First-principles data

* [MoO2F2(H2O)2] = [MoO2F2(OH)(H2O)]⁻ + H⁺ in aqueous solution: PBE0-D3(BJ)/SMD//B3LYP-D4 with 12 explicit outer waters (remark: the same calculation in ωB97M-V/SMD missed its lab check; the method's mean absolute error on like measurements is 2.2 log units) pKa at 25 °C 3.4
* [PO(OH)3] = [PO2(OH)2]⁻ + H⁺ in aqueous solution: ωB97M-V/SMD//B3LYP-D4 with no outer waters and a literature proton hydration energy (remark: this method missed its lab check; the method's mean absolute error on like measurements is 4.1 log units) pKa at 25 °C -0.6, standard Gibbs energy of reaction at 25 °C -3.3 kJ/mol
* acid dissociation equilibrium C5H9NO2 ⇌ H⁺ + C5H8NO2⁻ in aqueous solution, ligand, in any protonation state: L-prolinate: ωB97M-V/SMD//B3LYP-D4 with 12 explicit outer waters (remark: the method's mean absolute error on like measurements is 1.1 log units) pKa at 25 °C 9.6, standard Gibbs energy of reaction at 25 °C 54.6 kJ/mol
* ionization of [Pd(NH2OH)(H2O)3]²⁺ in water to H⁺ and the conjugate base [Pd(NH2OH)(OH)(H2O)2]⁺, ligand, in any protonation state: hydroxylamine: PBE0-D3(BJ)/SMD//B3LYP-D4 with no outer waters and a literature proton hydration energy (remark: the same calculation in ωB97M-V/SMD missed its lab check; the method's mean absolute error on like measurements is 4.1 log units) pKa at 25 °C -1.0
* dissociation of [Zr(OH)5(H2O)]⁻ into [Zr(OH)6]²⁻ and H⁺ in water: ωB97M-V/SMD//B3LYP-D4 with no outer waters and a literature proton hydration energy (remark: this method missed its lab check; the method's mean absolute error on like measurements is 4.1 log units) pKa at 25 °C 13.0, standard Gibbs energy of reaction at 25 °C 74.1 kJ/mol
* [MnF(H2O)5]⁺(aq) = [MnF(OH)(H2O)4](aq) + H⁺(aq): ωB97M-V/C-PCM//B3LYP-D4 with no outer waters and a literature proton hydration energy (remark: the same calculation in ωB97M-V/SMD missed its lab check) pKa at 25 °C 12.2
* conversion of aqueous [Ce(C2HO4)(H2O)7]²⁺ to [Ce(C2O4)(H2O)6]⁺ and H⁺ accompanied by loss of one H2O, ligand, in any protonation state: oxalate: r²SCAN-D4/SMD//B3LYP-D4 with no outer waters and a literature proton hydration energy (remark: the same calculation in ωB97M-V/SMD missed its lab check; the method's mean absolute error on like measurements is 4.0 log units; Ce's f orbital was held fixed, which can move it by several kJ/mol) pKa at 25 °C -0.7
* dissociation of [Si(C4H4O6)(OH)3]⁻ into [Si(C4H3O6)(OH)3]²⁻ and H⁺ in water, ligand, in any protonation state: L-tartrate: r²SCAN-D4/SMD//B3LYP-D4 with no outer waters and a literature proton hydration energy (remark: the same calculation in ωB97M-V/SMD missed its lab check; the method's mean absolute error on like measurements is 4.0 log units) pKa at 25 °C 4.1
* acid dissociation equilibrium C3H7NO2 ⇌ H⁺ + C3H6NO2⁻ in aqueous solution, ligand, in any protonation state: L-alaninate: PBE0-D3(BJ)/SMD//B3LYP-D4 with 12 explicit outer waters (remark: the method's mean absolute error on like measurements is 1.6 log units) pKa at 25 °C 8.8
* acid ionization C6H14NO4⁺(aq) ⇌ H⁺(aq) + C6H13NO4(aq), ligand, in any protonation state: bicinate: DLPNO-CCSD(T)/CBS//B3LYP-D4 plus ωB97M-V/SMD solvation with no outer waters and a literature proton hydration energy (remark: the same calculation in ωB97M-V/SMD missed its lab check; the method's mean absolute error on like measurements is 3.2 log units) pKa at 25 °C 0.9
* ionization of [Co(C3H4N2)(H2O)5]²⁺ in water to H⁺ and the conjugate base [Co(C3H4N2)(OH)(H2O)4]⁺, ligand, in any protonation state: imidazole: PBE0-D3(BJ)/SMD//B3LYP-D4 with 12 explicit outer waters (remark: the same calculation in ωB97M-V/SMD missed its lab check; the method's mean absolute error on like measurements is 2.2 log units) pKa at 25 °C 8.2
* acid ionization of [In(C2H8N2)(H2O)4]³⁺ in water to H⁺ and the conjugate base [In(C2H8N2)(OH)(H2O)3]²⁺, ligand, in any protonation state: ethylenediamine: ωB97M-V/SMD//B3LYP-D4 with 12 explicit outer waters (remark: this method missed its lab check; the method's mean absolute error on like measurements is 1.6 log units) pKa at 25 °C 4.2, standard Gibbs energy of reaction at 25 °C 24.1 kJ/mol
* dissociation of [TaO(OH)4(H2O)]⁻ into [TaO(OH)5]²⁻ and H⁺ in water: DLPNO-CCSD(T)/CBS//B3LYP-D4 plus ωB97M-V/SMD solvation with no outer waters and a literature proton hydration energy (remark: the same calculation in ωB97M-V/SMD missed its lab check; the method's mean absolute error on like measurements is 4.4 log units) pKa at 25 °C 15.9
* acid dissociation equilibrium HNCS ⇌ H⁺ + NCS⁻ in aqueous solution, ligand, in any protonation state: thiocyanate: ωB97M-V/SMD//B3LYP-D4 with no outer waters and a literature proton hydration energy (remark: this method missed its lab check; the method's mean absolute error on like measurements is 3.0 log units) pKa at 25 °C -1.1, standard Gibbs energy of reaction at 25 °C -6.0 kJ/mol
* H⁺ release from [In(C2HO4)(H2O)6]²⁺ yielding [In(C2O4)(H2O)4]⁺ + 2 H2O in water, ligand, in any protonation state: oxalate: LC-ωPBE-D3(BJ)/SMD//B3LYP-D4 with no outer waters and a literature proton hydration energy (remark: the same calculation in ωB97M-V/SMD missed its lab check; the method's mean absolute error on like measurements is 4.1 log units) pKa at 25 °C -9.7
* acid dissociation equilibrium C3H7NO3 ⇌ H⁺ + C3H6NO3⁻ in aqueous solution, ligand, in any protonation state: L-serinate: r²SCAN-D4/SMD//B3LYP-D4 with 12 explicit outer waters (remark: the method's mean absolute error on like measurements is 2.0 log units) pKa at 25 °C 8.2